DFT results

| Crystal | Space group | Functional | Volume [Å³ per atom] |
|---|---|---|---|
| 2H-AuAlO2 | P63/mmc | DFT-r2SCAN | 11.1 |
| orthorhombic NH4Cd2ClF4 | Pmmn | DFT-r2SCAN | 11.6 |
| orthorhombic LiZn2F5 | Cmcm | DFT-r2SCAN | 12.1 |
| rhombohedral LaIn3(BO3)4 | R32 | DFT-r2SCAN | 11.6 |
| cubic PdInGa | F-43m | DFT-r2SCAN | 19.6 |
| orthorhombic Ta11TcGe24 | C222 | DFT-PBEsol | 15.7 |
| Ni2RuPt4Ag2 | P-3m1 | DFT-r2SCAN | 14.6 |
| orthorhombic MgIrIn | Fddd | r2SCAN+rVV10 | 19.2 |
| tetragonal Li4NBr | P4/mmm | DFT-r2SCAN | 13.0 |
| Mg2Zr6N9 | C2 | DFT-r2SCAN | 12.3 |
| LiGdMg2(BF4)8 | P-1 | r2SCAN+rVV10 | 11.1 |
| olivine-type NaLuSiO4 | - | DFT-HSE06 | 12.8 |